- CoPt (space group Pm-3m), at 4 GPa: LDA (remark: doubtful: it includes the strain energy of another functional's geometry) enthalpy difference with respect to the P-6m2 structure 141.8 meV atom⁻¹
- LiInO2 (space group P63/mmc), at 4 GPa: MACE-MPA-0 (machine-learned potential) enthalpy difference with respect to the P-6m2 structure 72.59 meV atom⁻¹